{"formula": "wurtzite AlN with 16.7% Ca and 16.7% Hf on the cation sublattice", "case": "(0001) film, εxx = εyy = -1%, single SQS cell (Al32Ca8Hf8N48), single ferroelectric domain", "xc": "r²SCAN", "remark": "not checked against measurements", "piezoelectric stress constant e33 [C/m2]": 1.42, "piezoelectric stress constant e31 [C/m2]": -0.79, "piezoelectric stress constant e15 [C/m2]": -0.38, "e31,eff of a substrate-clamped thin film [C/m2]": -1.47}
{"formula": "wurtzite GaN containing 8.33 at.% yttrium relative to total cations", "case": "(0001) film, εxx = εyy = +3%, single SQS cell (Ga44Y4N48), single ferroelectric domain", "xc": "r2SCAN+rVV10", "remark": "not checked against measurements", "piezoelectric stress constant e33 [C/m2]": 1.53, "piezoelectric stress constant e31 [C/m2]": -0.24, "piezoelectric stress constant e15 [C/m2]": -0.14, "e31,eff of a substrate-clamped thin film [C/m2]": -0.73}
{"formula": "wurtzite GaN with 16.7% Zn and 16.7% Ti on the cation sublattice", "case": "(0001) film, εxx = εyy = 0%, single SQS cell (Ga32Zn8Ti8N48), single ferroelectric domain", "xc": "DFT-LDA", "remark": "not checked against measurements", "piezoelectric stress constant e33 [C/m2]": 1.05, "piezoelectric stress constant e31 [C/m2]": -0.46, "piezoelectric stress constant e15 [C/m2]": -0.24, "e31,eff of a substrate-clamped thin film [C/m2]": -0.85}
{"formula": "HfO2 (polar orthorhombic Pca2₁) doped with Sc on 6.25% of the cation sublattice and charge-balanced by vacancies on 1.56% of O sites", "case": "(001) layer strained biaxially by +1%, random alloy modelled by a single Hf30Sc2O63 SQS, no domain walls, long axis as 1 and polarization direction as 3, fluorite taken as the nonpolar reference", "xc": "r2SCAN+rVV10", "remark": "not checked against measurements", "piezoelectric stress constant e33 [C/m2]": -1.54, "piezoelectric stress constant e31 [C/m2]": -1.88, "piezoelectric stress constant e32 [C/m2]": -1.43, "piezoelectric stress constant e15 [C/m2]": -0.33, "piezoelectric stress constant e24 [C/m2]": 0.53}
{"formula": "polar orthorhombic (Pca21) HfO2 with Al on 3.12% of the cation sites and F on 1.56% of the anion sites", "case": "stress-free, one quasi-random Hf31AlO63F cell, single domain, axis 1 the long one and 3 along the polarization as counted from fluorite", "xc": "r2SCAN+rVV10", "remark": "not checked against measurements", "piezoelectric stress constant e33 [C/m2]": -1.42, "piezoelectric stress constant e31 [C/m2]": -1.84, "piezoelectric stress constant e32 [C/m2]": -1.53, "piezoelectric stress constant e15 [C/m2]": -0.32, "piezoelectric stress constant e24 [C/m2]": 0.59}
{"formula": "polar orthorhombic (Pca21) ZrO2 with Nb on 6.25% of the cation sites and N on 3.12% of the anion sites", "case": "fully relaxed, one Zr30Nb2O62N2 special quasirandom structure (SQS), single-domain, x_1 along the long axis and x_3 along P, with P referenced to fluorite", "xc": "HSE", "remark": "not checked against measurements", "piezoelectric stress constant e33 [C/m2]": -1.52, "piezoelectric stress constant e31 [C/m2]": -2.55, "piezoelectric stress constant e32 [C/m2]": -2.13, "piezoelectric stress constant e15 [C/m2]": -0.43, "piezoelectric stress constant e24 [C/m2]": 0.74}
{"formula": "wurtzite ZnO containing 25 at.% beryllium relative to total cations", "case": "(0001) film, εxx = εyy = -1%, single SQS cell (Zn36Be12O48), single ferroelectric domain", "xc": "GGA-PBEsol", "remark": "not checked against measurements", "piezoelectric stress constant e33 [C/m2]": 0.87, "piezoelectric stress constant e31 [C/m2]": -0.67, "piezoelectric stress constant e15 [C/m2]": -0.47, "e31,eff of a substrate-clamped thin film [C/m2]": -1.05}
{"formula": "wurtzite GaN with Zn on 16.7% of the cation sites and Hf on 16.7% of the cation sites", "case": "stress-free, one quasi-random Ga32Zn8Hf8N48 cell, single domain", "xc": "HSE", "remark": "not checked against measurements", "piezoelectric stress constant e33 [C/m2]": 1.54, "piezoelectric stress constant e31 [C/m2]": -0.49, "piezoelectric stress constant e15 [C/m2]": -0.25, "e31,eff of a substrate-clamped thin film [C/m2]": -1.13}
{"formula": "Hf0.5Zr0.5O2 (polar orthorhombic Pca2₁) doped with Sb on 12.5% of the cation sublattice and charge-balanced by vacancies on 3.12% of O sites", "case": "fully relaxed, one Hf14Zr14Sb4O62 special quasirandom structure (SQS), single-domain, x_1 along the long axis and x_3 along P, with P referenced to fluorite", "xc": "HSE", "remark": "not checked against measurements; functionals disagree widely", "piezoelectric stress constant e33 [C/m2]": -3.02}
{"formula": "ZrO2 (polar orthorhombic Pca2₁) doped with Sr on 3.12% of the cation sublattice and charge-balanced by vacancies on 1.56% of O sites", "case": "(001) layer strained biaxially by -3%, random alloy modelled by a single Zr31SrO63 SQS, no domain walls, long axis as 1 and polarization direction as 3, fluorite taken as the nonpolar reference", "xc": "r²SCAN", "remark": "not checked against measurements; functionals disagree widely", "piezoelectric stress constant e33 [C/m2]": -0.45}
{"formula": "wurtzite GaN with 16.7% Zn and 16.7% Si on the cation sublattice", "case": "cell and ions relaxed to zero stress, one Ga32Zn8Si8N48 SQS cell, single ferroelectric domain", "xc": "GGA-PBEsol", "remark": "not checked against measurements", "piezoelectric stress constant e33 [C/m2]": 0.72, "piezoelectric stress constant e31 [C/m2]": -0.42, "piezoelectric stress constant e15 [C/m2]": -0.29, "e31,eff of a substrate-clamped thin film [C/m2]": -0.60}
{"formula": "Pca2₁ ZrO2 with Ce on 6.25% of cation sites, the dopants filling neighbouring cation planes one after another along b", "case": "zero stress, Zr30Ce2O64 supercell, single domain, axis 1 ∥ long axis, axis 3 ∥ P (fluorite reference)", "xc": "r²SCAN", "remark": "not checked against measurements", "piezoelectric stress constant e33 [C/m2]": -1.65, "piezoelectric stress constant e31 [C/m2]": -1.92, "piezoelectric stress constant e32 [C/m2]": -1.93, "piezoelectric stress constant e15 [C/m2]": -0.28, "piezoelectric stress constant e24 [C/m2]": 0.73}